When Cu₇Pt₅ [C2/m] is calculated with DFT (PBEsol), the bulk modulus B0 is 214 GPa.
We ran PET-MAD-S 1.6 (machine-learned potential) on Pt₅Rh₂Mo₂ [C2/m] and found that its bulk modulus B0 is 245 GPa.